First-principles data

[DFT (LDA)] GeC7 (P-43m): theoretical band gap = 2.46 eV
[DFT-PBEsol] TaCoNiAl (P4mm): density = 10.73 g/cm³, mean distance to the nearest neighbour = 2.491 Å, lattice constant a = 2.763 Å, lattice constant c = 6.600 Å, mean distance from the Co site to its 14 nearest neighbours = 2.709 Å